intermediate in aqueous H2O2 oxidation of the Cd-S bond in the Cd(OH)(H2O)2-SH CdS cluster model, 3 further explicit waters, etchant at 1 mol/L, multistep oxidation; at this point: with the bond whole and a new group other than water on the metal by ωB97M-V/SMD//B3LYP-D4 → Wiberg bond order (WBO) of the cadmium–sulfur bond to the leaving group 0.41, intrinsic atomic orbital partial charge on the central cadmium atom 1.46 e, IAO charge on the leaving S -0.81 e